{"compound": "PbGa4O7", "space_group": "Pmn2_1, orthorhombic", "method": "r2SCAN", "mass density [g/cm³]": 5.71, "decomposition energy (negative if stable) [meV atom⁻¹]": 45, "cohesive energy (E_coh) [eV/atom]": 4.74}
{"compound": "HfNb2Mo", "space_group": "F-43m", "method": "r2SCAN", "mass density [g/cm³]": 10.58, "decomposition energy (negative if stable) [meV atom⁻¹]": 117, "cohesive energy (E_coh) [eV/atom]": 6.17, "DOS(EF) [per eV per atom]": 1.40}
{"compound": "Ni2GaO4", "space_group": "Fd-3m", "method": "r2SCAN", "mass density [g/cm³]": 6.07, "decomposition energy (negative if stable) [meV atom⁻¹]": 15, "cohesive energy (E_coh) [eV/atom]": 4.84, "DOS(EF) [per eV per atom]": 0.45}
{"compound": "HfTaN", "space_group": "P4/nmm, tetragonal", "method": "r2SCAN", "mass density [g/cm³]": 14.69, "decomposition energy (negative if stable) [meV atom⁻¹]": 48, "cohesive energy (E_coh) [eV/atom]": 7.60, "DOS(EF) [per eV per atom]": 0.44}
{"compound": "MgHgO2", "space_group": "R-3m, rhombohedral", "method": "r2SCAN+U", "mass density [g/cm³]": 8.00, "decomposition energy (negative if stable) [meV atom⁻¹]": -2}
{"compound": "LaNiIrO6", "space_group": "P1, triclinic", "method": "r2SCAN", "mass density [g/cm³]": 7.20, "decomposition energy (negative if stable) [meV atom⁻¹]": 191, "cohesive energy (E_coh) [eV/atom]": 5.17, "DOS(EF) [per eV per atom]": 0.57}
{"compound": "MgNi4O5(O2)2", "space_group": "P2/c, monoclinic", "method": "r2SCAN+U", "mass density [g/cm³]": 3.78, "decomposition energy (negative if stable) [meV atom⁻¹]": 225}
{"compound": "KBiP2S6", "space_group": "P2_1, monoclinic", "method": "r2SCAN+rVV10", "mass density [g/cm³]": 3.49, "decomposition energy (negative if stable) [meV atom⁻¹]": -24, "cohesive energy (E_coh) [eV/atom]": 3.54}
{"compound": "Al2SnO4", "space_group": "Ama2, orthorhombic", "method": "r2SCAN", "mass density [g/cm³]": 3.99, "decomposition energy (negative if stable) [meV atom⁻¹]": 82, "cohesive energy (E_coh) [eV/atom]": 5.80}
{"compound": "ZnZrF6", "space_group": "Fm-3m, cubic", "method": "r2SCAN", "mass density [g/cm³]": 3.44, "decomposition energy (negative if stable) [meV atom⁻¹]": 19, "cohesive energy (E_coh) [eV/atom]": 5.04}
{"compound": "BaCd2Cl6", "space_group": "P-31m, trigonal", "method": "r2SCAN+rVV10", "mass density [g/cm³]": 3.65, "decomposition energy (negative if stable) [meV atom⁻¹]": 42, "cohesive energy (E_coh) [eV/atom]": 3.34}
{"compound": "Li3FeIn2O6", "space_group": "C2/m, monoclinic", "method": "r2SCAN+U", "mass density [g/cm³]": 5.38, "decomposition energy (negative if stable) [meV atom⁻¹]": 38}
{"compound": "CaC2O2N2", "space_group": "R3c, rhombohedral", "method": "r2SCAN", "mass density [g/cm³]": 2.68, "decomposition energy (negative if stable) [meV atom⁻¹]": 6, "cohesive energy (E_coh) [eV/atom]": 6.00}
{"compound": "Mo2CoB2", "space_group": "Immm", "method": "r2SCAN", "mass density [g/cm³]": 8.93, "decomposition energy (negative if stable) [meV atom⁻¹]": -8, "cohesive energy (E_coh) [eV/atom]": 6.13, "DOS(EF) [per eV per atom]": 0.52}
{"compound": "PdSeS", "space_group": "P2_12_12_1, orthorhombic", "method": "r2SCAN+rVV10", "mass density [g/cm³]": 5.85, "decomposition energy (negative if stable) [meV atom⁻¹]": 14, "cohesive energy (E_coh) [eV/atom]": 3.71}
{"compound": "half-Heusler YPdSb", "space_group": "F-43m, cubic", "method": "r2SCAN+rVV10", "mass density [g/cm³]": 7.50, "decomposition energy (negative if stable) [meV atom⁻¹]": -130, "cohesive energy (E_coh) [eV/atom]": 5.10}
{"compound": "L12 Cu3Au", "space_group": "Pm-3m", "method": "r2SCAN", "mass density [g/cm³]": 12.38, "decomposition energy (negative if stable) [meV atom⁻¹]": -11, "cohesive energy (E_coh) [eV/atom]": 3.81, "DOS(EF) [per eV per atom]": 0.26}
{"compound": "Ni3Sb2Te2", "space_group": "Cm, monoclinic", "method": "PBEsol", "mass density [g/cm³]": 8.34, "decomposition energy (negative if stable) [meV atom⁻¹]": 45, "DOS(EF) [per eV per atom]": 0.50}
{"compound": "Ba5Cr5O14", "space_group": "P-3m1, trigonal", "method": "r2SCAN+U", "mass density [g/cm³]": 5.71, "decomposition energy (negative if stable) [meV atom⁻¹]": -1}
{"compound": "Ca10(PO4)6Se", "space_group": "P-3, trigonal", "method": "r2SCAN", "mass density [g/cm³]": 3.27, "decomposition energy (negative if stable) [meV atom⁻¹]": -18, "cohesive energy (E_coh) [eV/atom]": 5.85}
{"compound": "Y6Ga2N", "space_group": "Fm-3m, cubic", "method": "PBEsol", "mass density [g/cm³]": 5.48, "decomposition energy (negative if stable) [meV atom⁻¹]": 87, "DOS(EF) [per eV per atom]": 0.52}
{"compound": "Ni5Ir3", "space_group": "Cmmm", "method": "PBEsol", "mass density [g/cm³]": 15.27, "decomposition energy (negative if stable) [meV atom⁻¹]": 60, "DOS(EF) [per eV per atom]": 1.29}
{"compound": "LiNiSn", "space_group": "Pnma, orthorhombic", "method": "r2SCAN", "mass density [g/cm³]": 6.06, "decomposition energy (negative if stable) [meV atom⁻¹]": 29, "cohesive energy (E_coh) [eV/atom]": 3.45, "DOS(EF) [per eV per atom]": 0.39}
{"compound": "BaCuSb", "space_group": "P63/mmc", "method": "r2SCAN+rVV10", "mass density [g/cm³]": 6.21, "decomposition energy (negative if stable) [meV atom⁻¹]": -22, "cohesive energy (E_coh) [eV/atom]": 3.87}
{"compound": "CsI", "space_group": "Fm-3m", "method": "r2SCAN+rVV10", "mass density [g/cm³]": 3.82, "cohesive energy (E_coh) [eV/atom]": 2.88, "experimental value": "CsI (CsCl type, Pm-3m): density = 4.51 g/cm³; CsI (Pm-3m): cohesive energy = 534 kJ/mol, or 2.77 eV per atom (heats of formation)"}
{"compound": "Hf2NiP", "space_group": "P2_1/m, monoclinic", "method": "r2SCAN", "mass density [g/cm³]": 11.53, "decomposition energy (negative if stable) [meV atom⁻¹]": -54, "cohesive energy (E_coh) [eV/atom]": 6.23, "DOS(EF) [per eV per atom]": 0.51}
{"compound": "Mg3VO6", "space_group": "R-3, rhombohedral", "method": "r2SCAN", "mass density [g/cm³]": 3.51, "decomposition energy (negative if stable) [meV atom⁻¹]": 218, "cohesive energy (E_coh) [eV/atom]": 5.21, "DOS(EF) [per eV per atom]": 0.58}
{"compound": "Ba3MgSi2O8", "space_group": "P-3m1, trigonal", "method": "r2SCAN", "mass density [g/cm³]": 5.18, "cohesive energy (E_coh) [eV/atom]": 6.07}
{"compound": "Mg8V5O16", "space_group": "C2/m, monoclinic", "method": "r2SCAN", "mass density [g/cm³]": 4.07, "decomposition energy (negative if stable) [meV atom⁻¹]": 102, "cohesive energy (E_coh) [eV/atom]": 5.59}
{"compound": "CuCdGaS3", "space_group": "Cm, monoclinic", "method": "r2SCAN+rVV10", "mass density [g/cm³]": 4.64, "decomposition energy (negative if stable) [meV atom⁻¹]": 27, "cohesive energy (E_coh) [eV/atom]": 3.65}
{"compound": "TaAlB", "space_group": "Cmcm, orthorhombic", "method": "r2SCAN", "mass density [g/cm³]": 9.73, "decomposition energy (negative if stable) [meV atom⁻¹]": 58, "cohesive energy (E_coh) [eV/atom]": 6.46, "DOS(EF) [per eV per atom]": 0.32}
{"compound": "Ba3Pd7C2", "space_group": "R-3m, rhombohedral", "method": "r2SCAN", "mass density [g/cm³]": 8.79, "decomposition energy (negative if stable) [meV atom⁻¹]": 289, "cohesive energy (E_coh) [eV/atom]": 4.38, "DOS(EF) [per eV per atom]": 0.16}